First-principles data

Crystal  Symmetry  Case  Functional  Remark  Net spin on the atom (in its Voronoi cell) [electrons]
o-HfO2  Pca2_1, No. 29  complex of a Mg atom occupying a Hf lattice site and a La atom occupying a Hf lattice site, charge 0, spin 1/2, about C1 symmetry, nucleus: Hf with 7 O at 2.03 to 2.26 Å, 2.11 Å from the atom with the most spin  r2SCAN on HSE06 geometries  the electron may be partly the host's own  -0.016